Calculated properties

compound, theory, remark, thermochemical threshold at 0 K [eV]
gas-phase dissociative electron attachment e⁻ + RuMeF2 → RuF2⁻ + CH3, ωB97M-V//ωB97X-D3(BJ), not checked against measurements, -0.04
the gas-phase dissociative ionization e⁻ + Ti(NMe2)3 → Ti(NMe2)2 + NMe2⁺ + 2 e⁻, ωB97M-V//ωB97X-D3(BJ), "not checked against measurements; a ground state's spin is unsure; the ion is taken intact, though it has a lower isomer", 12.39
gas-phase dissociative electron attachment e⁻ + TiF4(PMe3) → TiF4⁻ + PMe3, PBE0-D3(BJ)//ωB97X-D3(BJ), not checked against measurements, -0.85
gas-phase dissociative ionization e⁻ + InMe2(OSiH3) → InMe(OSiH3) + CH3⁺ + 2 e⁻, r2SCAN-D4//ωB97X-D3(BJ), not checked against measurements, 12.50